Calculated properties

LDA gives TiTa3Co8 in No. 156 (uniaxially strained by -1.5% along [0001]) an electronic DOS in a window of about ±0.4 eV centered on the Fermi energy of 1.369 states/eV per atom, a strain energy Es of 3.383 meV/atom and a uniaxial stress (+ tensile, − compressive) of -5.860 GPa.